Computed values

nitratine (NaNO3) (R-3c), at 7.5 GPa by LDA -> effective mass of electrons 2.82 m_e
chalcopyrite copper indium ditelluride by GGA-PBEsol -> lattice parameter a 6.182 Å, lattice parameter c 12.39 Å, ρ_calc 6.079 g/cm^3, average nearest-neighbour interatomic distance 2.620 Å, mean In–neighbor distance (4 nearest neighbors) 2.817 Å [experimental value: a = 6.179, c = 12.365 Å (chalcopyrite, 298 K), density = 6.1 g/cm³ (chalcopyrite)]
HfSiC2 (P3m1), (0001) in-plane biaxial strain of +1.6% by optB88-vdW -> effective mass of electrons 0.34 m_e
CdBeSSe (R3m) by GGA-PBE -> effective mass of electrons 0.18 m_e
TiNb2Ru3 (P4/mmm) by r2SCAN+SOC -> DOS within ~0.2 eV of EF 0.919 states/eV per atom
wurtzite ZnS (P63mc) by PBE+rVV10L+U -> calculated direct gap Eg,dir 2.764 eV [experimental value: band gap = 3.91 eV (2H, 2 K, gap at Gamma)]
Cu3Au-type Sc3In by GGA-PBEsol (remark: without LO-TO splitting) -> highest optical phonon frequency at Γ 232 cm^-1
face-centered cubic gold, P = 6 GPa by PET-OMAD-S (machine-learned potential) -> bulk modulus B0 197 GPa [experimental value: Au (fcc, Fm-3m) at ambient pressure: bulk modulus = 180 GPa]